Simulation summary

Al(acac)I adsorbed on Al-terminated NiAl(100) (acac: acetylacetonate) was studied in rev-vdW-DF2, where its Al–I bond length in the adsorbate equals 2.51 Å.